First-principles data

InGaZnO<sub>4</sub> in the amorphous phase, O atom (neighbours Ga at 1.79 Å (which has 4 O), In at 2.02 Å (5 O)), pristine, quenched model 8, 1 eV broadening, energies calibrated against the measured ZnO peak; r²SCAN with a full core hole (remark: such values missed their lab check; a learned potential made the glass); photon energy at which the O K-edge absorption cross section first reaches 0.25 Mb 531.08 eV; O K-edge XAS intensity-weighted average energy (IWAE, 528–548 eV) 538.21 eV; O K-edge XANES peak energy (peak 1 of 3) 533.2 eV; hν at the 2nd of 3 O K-edge absorption maxima 535.7 eV; position of the 3rd of 3 oxygen K-edge X-ray absorption peaks 545.6 eV